First-principles data

Q: What does ωB97M-V without VV10//ωB97X-D3(BJ) give for gaseous SeH(OtBu) (name: (tert-butoxo)hydridoselenium)?
A: The molecular dipole moment is 1.56 D.

Task: estimate the HSE06 on r2SCAN geometries result for an O atom (bonded to 1 In, 2 Ga and 1 Zn; 2.91 Å from the defect) at interstitial H (charge -1; as a hydroxyl; nearest metals Ga at 2.4 Å, Zn at 2.6 Å, Zn at 2.6 Å, In at 2.8 Å and Ga at 2.9 Å) in amorphous InGaZnO_x (In/Ga/Zn molar ratio 2/2/1) (remark: such values missed their lab check; a learned potential made the glass; it may ionize in a larger cell; metals trap two of the electrons, and in HSE06 such forms are almost never as stable as charge +1).
Answer: ¹⁷O quadrupole coupling constant (C_Q) 2.99 MHz

Q: What does r2SCAN meta-GGA give for an isolated 0.75 nm thick (110) slab of CoSi$_2$ (Fm$\bar{3}$m, cubic) (4 atomic planes, ordered array of 5 F adatoms per nm² on the upper surface)?
A: The N(E$_F$) per atom of the conductor is 0.452 states/(eV atom).

Task: estimate the LAK on r2SCAN geometries result for InAs (F-43m) with a substitutional sulfur concentration of 1.1×10²¹ cm⁻³ (6.25% of the arsenic sublattice) (periodic dopant array, charge state q = 0, cell fixed to the undoped r2SCAN+rVV10 lattice, no SOC) (remark: not checked against measurements).
Answer: root-mean-square matrix element for electron scattering by dopants, multiplied by the cell volume, at wavevector transfer 1.03 Å⁻¹ and 1.19 eV from the band edge 54 eV Å³

Task: estimate the HSE06 on r2SCAN geometries result for an O atom (bonded to 2 In and 1 Ga; 2.75 Å from the defect) at interstitial H (charge +1; as a hydroxyl; nearest metals Zn at 2.4 Å, In at 2.6 Å, In at 2.7 Å, Ga at 2.9 Å and In at 3.4 Å) in InGaZnO$_4$ in a low-density amorphous state at 5.53 g/cm³ (remark: such values missed their lab check; a learned potential made the glass; includes a lasting rearrangement of the glass).
Answer: ¹⁷O quadrupole coupling constant (C_Q) 4.85 MHz

Task: estimate the transition-state theory on HSE06-D3(BJ)//r2SCAN+rVV10 (no better than guessing on published processes) result for the initial uptake of tricarbonyl(trimethylenemethane)ruthenium after the inhibitor butylphosphonic acid (100 Pa; a layer with a one-molecule gap in each cell wherever it stays) on native tungsten oxide, modeled as amorphous WO$_3$ with 4.1 OH groups per nm², relative to amorphous SiO$_2$ with 4.1 OH groups per nm² (p$_{precursor}$ = 10 Pa) (remark: r2SCAN+rVV10 missed its lab check on sticking probabilities; first steps on ideal surfaces, not a film's selectivity; one patch of a glass that a learned potential made; the reference surface relaxed to a lower form; the slab has a lower form; this approach missed its lab check on selectivity; uptake on SiO2 may be too high; uptake on oxidised W is rough).
Answer: log10 of the uptake rate on oxidised W over that on SiO$_2$ at 150 °C 14.6

Task: estimate the r2SCAN+rVV10 result for trilayer WSe$_2$–MoSe$_2$–WSe$_2$ stacked AbA–BcB–AbA from the bottom up (sites labeled bottom to top, uppercase for anions and lowercase for cations, strained to the same lattice parameter) (remark: not checked against measurements).
Answer: perpendicular separation of neighbouring atomic planes across the gap between layers 1 and 2 from the bottom 3.258 angstrom and perpendicular separation of neighbouring atomic planes across the gap between layers 2 and 3 from the bottom 3.258 angstrom

Task: estimate the HSE06 hybrid DFT result for a vacancy of O in cubic Y2O3 (Ia-3) (net spin 0 μB at charge 0 and 1 μB at charge -1) (remark: the host also self-traps holes; such energies were too low in their lab check).
Answer: E$_{em}$ for hole capture at q = -1 (vertical, if radiative) 4.58 eV

Q: What does r2SCAN meta-GGA give for a substitutional Ga impurity in Cu (Fm$\bar{3}$m, cubic)?
A: The relaxation volume in a 216-site supercell is 2.9 Å3, the d$_{min}$(defect–Cu) is 2.55 angstrom and the QTAIM charge of the Ga defect atom is 0.27 e.

Q: What does RPBE + dilute-defect thermodynamics give for an Al-on-Sc antisite defect in ScAl$_2$ (Fd$\bar{3}$m, cubic) (remark: not checked against measurements)?
A: The effective E$_f$ of the defect in stoichiometric material at low T is 1.39 eV.

Q: What does RPBE + transition-state theory with r2SCAN vibrations give for Ru on Si's site paired with one Si vacancy in Ru2Si (Pnma) (remark: the same calculation in r2SCAN missed its lab check on diffusion in compounds; its lowest form is Ru vacancy plus 2 × Ru on Si's site; a lower path may exist)?
A: The log₁₀ of the defect's own diffusivity parallel to c (cm²/s, not multiplied by defect concentration) at 300 °C is -30.2.

Task: estimate the GGA-PBEsol result for Pt-Si divacancy in Pt2Si (I4/mmm) (remark: the same calculation in r2SCAN missed its lab check on diffusion in compounds; a lower path may exist).
Answer: migration barrier along c 1.24 eV, c-axis diffusion activation energy Q, E$_f$ + E$_m$, stoichiometric composition at 300 °C 3.84 eV and c-direction migration barrier E$_m$ (reference: lowest metastable intermediate on the path) 1.02 eV

Q: What does CCSD(T) with measured sublimation enthalpies give for the reaction 1/2 [RhCl3]2(g) + 3/4 Si2H6(g) → Rh(s) + 3/2 SiCl2(g) + 9/4 H2(g)?
A: The heat of reaction at 298 K (ΔH) is -2.66 eV.

Q: What does optB88-vdW//r2SCAN+rVV10 give for H2 adsorbed on amorphous Si3N4 with 4.3 NH2 and 4.3 NH per nm², carrying the product of Ru(tmm)(CO)3 → Ru(tmm)(CO)2* + CO (slab cell with a surface area of 1.16 nm²) (remark: not checked against measurements; one patch of a glass that a learned potential made; the slab has a lower form)?
A: The molecular E$_{ads}$, negative for exothermic adsorption is -0.12 eV.

Q: What does r2SCAN+rVV10 give for Al6 cluster adsorbed on the clean ($\bar{1}$11) surface of monoclinic HfO$_2$ (no chemical reaction with the support) (remark: this method missed its lab check; the flat form isn't level)?
A: The energy of the heaped or upright form less the flat-lying form is -0.34 eV.

Q: What does rev-vdW-DF2//r2SCAN+rVV10 give for the reaction iPrOH → C3H7O* + H* (by C-H scission, on the surface's metal atoms; iPrOH = isopropanol) on bare TiN(100) surface (slab cell with a surface area of 1.16 nm²) (remark: r2SCAN+rVV10 missed its lab check on barriers; its electronic state is in doubt)?
A: The activation energy from the adsorbed state is 1.83 eV.

Q: What does ωB97M-V/SMD//B3LYP-D4 with no outer waters give for the aqueous conversion of [WOF(OH)2(H2O)2] (distorted octahedral, doublet) to [WOF(OH)2(H2O)] (trigonal bipyramidal, doublet) (water gained or lost referenced to the liquid) (remark: not checked against measurements)?
A: The standard free energy change ΔG° at 25 °C is 8.8 kJ mol⁻¹.

Q: What does RPBE//r2SCAN+rVV10 give for the reaction SiHCl(g) → SiHCl* (addition to dangling bonds; the Si atom bridges the two sites) at two neighbouring top atoms (bare Si and bare Si) on otherwise H-covered (0001) surface of 4H-SiC (lateral cell area of 0.98 nm²) (remark: not checked against measurements; its electronic state is in doubt)?
A: The reaction energy relative to the separated reactants is -3.10 eV.

Q: What does HSE06 hybrid DFT give for interstitial carbon near the interfaces of SiO$_2$ on the polar basal faces of 4H-SiC (6.1 Å into the 4H-SiC from interface 2, the C face, (000-1), of 4H-SiC against SiO2, bonded to 1 C + 2 Si at charge +2, bonded to 4 Si at charge -2, Fermi level at the VBM of 4H-SiC, against graphite) (remark: one site in one model; a lower state of another sort isn't counted; not checked against measurements)?
A: The E$_f$ (q = +2) is 4.06 eV.

Q: What does RPBE//r2SCAN+rVV10 give for the etch step (*O)2SiF2 + HCOOH(g) → (*O)SiF2(OCHO) + *OH (HCOOH breaking the Si-O back bond; once the site has reacted with 1 HF) on (101) surface of α-cristobalite SiO$_2$ with a single-silanol density of 4.9 nm⁻² (1.63 nm² slab model) (remark: not checked against measurements)?
A: The initial-state adsorption energy E$_{ad}$ (negative for binding) is -0.23 eV, the reaction energy from separated reactants to product is 0.78 eV and the ΔE$_{rxn}$ (separated reactants → product, best site found) is 0.47 eV.

Task: estimate the transition-state theory on rev-vdW-DF2//r2SCAN+rVV10 result for the reaction MoCl5 → MoCl4* + Cl* at a full inhibitor layer of 1-hexyne (bound by BuCCH → C6H9* + ½ H2; 5.9 per nm²) on clean molybdenum (110) surface (supercell area 1.54 nm², p$_{gas}$ = 10 Pa) (remark: not checked against measurements; a structure isn't fully relaxed; from a constrained structure, not a true saddle; the adsorbed precursor is ionized, so this holds only at about one per cell; the top may be a constrained point on the way into the layer; with estimated vibrations).
Answer: Arrhenius activation energy of the reaction from the adsorbed state at 400 °C 3.75 eV and log10 of the rate constant from the adsorbed state in s⁻¹ at 400 °C -16.1

Task: estimate the r2SCAN-D4//ωB97X-D3(BJ) result for gaseous SiH2BrI (name: bromoiodosilane).
Answer: adiabatic IE 9.53 eV

Q: What does GGA-PBEsol give for rocksalt MgO with 4 Mg replaced by Be in a supercell of 16 formula units (one quasi-random cell, (001) film at +2% biaxial strain, space group P1, pseudocubic axes a ≤ b, single domain at 0 K and fixed strain) (remark: the same calculation in r2SCAN+rVV10 missed its lab check; r2SCAN+rVV10 misses the rise in permittivity seen in real (Be,Mg)O films)?
A: The mean static dielectric constant ε$_0$ is 10.8, the static dielectric constant perpendicular to the film is 9.24, the static dielectric constant along a is 11.3, the static permittivity ε$_b$ is 11.8 and the zero-frequency relative permittivity for E ∥ c is 9.27.

Task: estimate the RPBE-D3//r2SCAN+rVV10 result for AlMe3 adsorbed on a free monolayer of WSe2 (molecularly adsorbed at 0.66 per nm²) (remark: not checked against measurements; counts from the monomer, though the vapour can be largely dimers).
Answer: electronic adsorption energy ΔE$_{ads}$, exothermic negative -0.63 eV